Calculated properties

orthorhombic beryllium bromide (Ibam) | HSE06@PBE | calculated largest energy gap near the Fermi level 6.519 eV | calculated energy gap between occupied and unoccupied states 6.519 eV